Computed values

We ran GGA-PBE on a neutral O vacancy (site 1 of 8) in MgZnAl4O8 in Cm (28-atom cell) and found that its computed largest gap near E_F is 1.845 eV and its computed energy gap between occupied and unoccupied states is 1.845 eV.
When an As-on-Se substitution (site 2 of 4) in HfSSe in #156 (doped with 25% arsenic) is calculated with PBE+D3(BJ), the a-axis length is 3.615 Å, the unit cell dimension c is 23.66 Å, the average nearest-neighbor distance at the 3-coordinate dopant site is 2.737 Å and the volume change per atom is -2.400 %.
We ran SevenNet-0 (machine-learned potential) on the (100) face of β-tin-type indium antimonide (5.8 Å thin film) and found that its E_surf is 0.2 J/m².
We ran GGA-PBEsol on the (11-20) face of scandium aluminate in #161 (5.1 Å thin film) and found that its ionisation energy is 6.5 eV.
When a neutral Nb monovacancy in lacunar spinel Nb4GaSe8 (supercell of 26 atoms) is calculated with GGA-PBE, the average DOS within approximately ±0.4 eV of the Fermi level is 0.526 states/eV per atom.
We ran r²SCAN on the (100) face of RuTiO4 in #113 (7.0 Å thin film) and found that its average DOS within approximately ±0.2 eV of the Fermi level is 0.711 states/eV per atom.
When a Hg-on-Ga substitution in A15 vanadium-gallium (doped with 25% mercury) is calculated with GGA-PBE, the average DOS within approximately ±0.4 eV of the Fermi level is 1.323 states/eV per atom and the maximum local spin moment is 0.000 μ_B.
When Sn2GeSe6 in #162 is calculated with r²SCAN+rVV10, the computed energy gap is 0.6 eV.
When InAl in #123 is calculated with revPBE, the average volume per atom is 23 A^3/atom.
We ran GGA-PBEsol on NbTiCN in #12 and found that its E_f is -1.2 eV atom⁻¹.
When the (111) surface of C in Fd-3m (16.4 Å film, hydrogen-capped) is calculated with LDA, the ionisation energy is 3.7 eV.
When WGeSi in #38 is calculated with SevenNet-0 (machine-learned potential), the isotropic shear modulus μ (Hill approximation) is 51.49 GPa, the Young's modulus (Voigt–Reuss–Hill average) is 140.5 GPa and the isotropic Poisson ratio (VRH) is 0.364.
When a two-dimensional (2D) nanosheet of tetradymite-type Sb2SeTe2 (2-layer stack) is calculated with PET-MAD-S 1.6+D3(BJ) (machine-learned potential), the cleavage energy is 0.4 J/m².
We ran GGA-PBEsol on an In-on-Si substitution (site 2 of 3) in Ge3Si3N8 in #6 (1-in-6 replacement) and found that its computed largest gap near E_F is 2.626 eV and its computed energy gap between occupied and unoccupied states is 0.000 eV.
When HfZrGe2O8 in Cm is calculated with HSE06@PBE, the computed energy gap is 5.4 eV.
We ran r²SCAN on Ga3AlPb2O8 in #1 (remark: doubtful: it includes the strain energy of another functional's geometry) and found that its ΔH_mix relative to PbGa2O4 (Ama2) and PbAl2O4 (Ama2) is 3.190 meV per atom.
When the (010) surface of BaSr4O5 in Immm (5.2 Å film) is calculated with GGA-PBEsol, the ionisation energy is 3.4 eV.
When Si3CO8 in #5 is calculated with MACE-MPA-0 (machine-learned potential), the isotropic shear modulus μ (Hill approximation) is 48.31 GPa, the Young's modulus (Voigt–Reuss–Hill average) is 97.48 GPa, the highest Γ-point phonon frequency of the simulation cell is 1160 1/cm, the ΔH_mix relative to SiO2 (P41212) and CO2 (P41212) is 56.55 meV per atom, the isotropic Poisson ratio (VRH) is 0.009 and the longitudinal acoustic velocity (polycrystalline average) is 6.225 km/s.
We ran GGA-PBE on the (100) face of AlBP2 in #12 (11.8 Å thin film) and found that its work function Φ is 5.3 eV.
When a sheet of Bi2S3 in R-3m (2 layers) is calculated with r²SCAN+D3(BJ), the cleavage energy is 0.3 J/m².
We ran HSE06@PBE on the (0001) face of α-quartz germanium dioxide (5.8 Å thin film) and found that its conduction band minimum below the vacuum level is 5.8 eV.
We ran GGA-PBEsol on a Ta-on-Hf substitution (site 1 of 2) in Hf3C2N in #12 (1-in-15 replacement) and found that its average DOS within approximately ±0.4 eV of the Fermi level is 0.206 states/eV per atom.
We ran LDA on CdZnCl2Br2 in Cm and found that its computed smallest direct gap is 3.152 eV.
We ran GGA-PBEsol on InSc3YN5 in #107 and found that its average volume per atom is 12 A^3/atom.
When CdCo2Si in #123 is calculated with SevenNet-0 (machine-learned potential), the second-order elastic constant C44 is 44.57 GPa, the isotropic Poisson ratio (VRH) is 0.361, the longitudinal acoustic velocity (polycrystalline average) is 5.637 km/s, the transverse acoustic velocity v_T in polycrystalline form is 2.625 km/s and the Debye temperature from elastic wave velocities is 374.4 K.
When SnSiGe2 in #160 is calculated with LDA, the average DOS within approximately ±0.4 eV of the Fermi level is 0.078 states/eV per atom.
When the (111) surface of purple plague (AuAl2) in Fm-3m (10.4 Å film) is calculated with PET-OMAD-S (machine-learned potential), the E_surf is 1.1 J/m².
We ran GGA-PBEsol on a Pb-on-Bi substitution (site 1 of 2) in AlFeBi2O6 in #146 (1-in-8 replacement) and found that its energy of substitution is 0.8 eV.
We ran GGA-PBE on Ga5AlP6 in #8 and found that its shortest interatomic distance d_min is 2.379 Å.
We ran GGA-PBEsol on zinc tin nitride in #160 and found that its computed energy gap between occupied and unoccupied states is 0.000 eV.
We ran PET-OMat-S (machine-learned potential) on a Pb-on-Na substitution (11-fold site) in hexagonal sodium antimonide (1-in-18 replacement) and found that its energy of substitution is 0.9 eV.
When GaInSb2 in #156 is calculated with PET-MAD-S 1.6 (machine-learned potential), the E_f is -0.2 eV atom⁻¹.